First-principles data

macedonite (TiPbO3)
functional: PBEsol
hole mass (harmonic mean over directions): 0.480 m_e

orthorhombic TaCuO3 [No. 63]
functional: r²SCAN+rVV10
remark: doubtful: it relaxed to a cell whose proportions differ from the given one's by over 8%
hole mass (harmonic mean over directions): 2.415 m_e

cubic HfO2 [No. 225]
functional: PBEsol
hole mass (harmonic mean over directions): 0.710 m_e

monoclinic Pb3Sn2SSe4 [No. 8]
functional: r²SCAN
remark: doubtful: the gap is so narrow that the bands may be inverted
hole mass (harmonic mean over directions): 0.119 m_e